Simulation summary

TlAlCrF7 (space group P-1) by r2SCAN+rVV10 → modulus of rigidity (G) 36 GPa, elastic modulus 87 GPa
Cd4CrTe5 (space group I-4) by GGA-PBE → density 5.41 g/cm^3, energy relative to the most stable decomposition products 97 meV/atom, atomization energy per atom 2.23 eV per atom, N(E_F) 0.46 per eV per atom